crystal	system	functional	remark	result
NO/η2-CuAl(001) (Al/Cu-terminated, b < c < a setting)	slab cell with a surface area of 1.23 nm²	optB88-vdW//rev-vdW-DF2	not checked against measurements; the surface itself rearranges; at best metastable in rev-vdW-DF2	mean adsorption energy (per adsorbate, negative for favorable adsorption) at a surface density of 5.7 nm⁻² -2.80 eV
Rh(100) carrying a 1,3-cyclohexadiene adlayer	1.16 nm² cell, chd: 1,3-cyclohexadiene	rev-vdW-DF2	not checked against measurements; lies above a mixture of thinner and denser layers in rev-vdW-DF2	mean adsorption energy (per adsorbate, negative for favorable adsorption) at a surface density of 2.6 nm⁻² -2.13 eV
NO/Ni<sub>2</sub>Al<sub>3</sub>(10-11) adlayer system with Al termination	slab cell with a surface area of 1.21 nm²	r2SCAN+rVV10//rev-vdW-DF2	not checked against measurements; the surface itself rearranges; at best metastable in rev-vdW-DF2; may be too high, as it was run without spin	mean adsorption energy (per adsorbate, negative for favorable adsorption) at a surface density of 5.8 nm⁻² -4.04 eV
an adlayer of NO on Si/Ti-terminated Ti5Si3(0001)	1.44 nm² cell	RPBE//rev-vdW-DF2	not checked against measurements	mean adsorption energy (per adsorbate, negative for favorable adsorption) at a surface density of 2.1 nm⁻² -3.58 eV; mean adsorption energy (per adsorbate, negative for favorable adsorption) at a surface density of 2.8 nm⁻² -3.18 eV; mean adsorption energy (per adsorbate, negative for favorable adsorption) at a surface density of 3.5 nm⁻² -2.90 eV
an adlayer of MoO3 on Mo(321)	1.11 nm² cell	r2SCAN+rVV10//rev-vdW-DF2	not checked against measurements; at best metastable in rev-vdW-DF2; lies above a mixture of thinner and denser layers in rev-vdW-DF2	mean adsorption energy (per adsorbate, negative for favorable adsorption) at a surface density of 1.8 nm⁻² -8.02 eV; mean adsorption energy (per adsorbate, negative for favorable adsorption) at a surface density of 2.7 nm⁻² -8.12 eV